First-principles data

Ba2PbMoO6 in I4/m, no. 87 was studied in MGGAC, where its calculated direct band gap equals 1.523 eV.
Within DFT-HSE06, Cd3Mg2SSe4 in R3m, no. 160 is found to have a calculated direct band gap of 1.990 eV.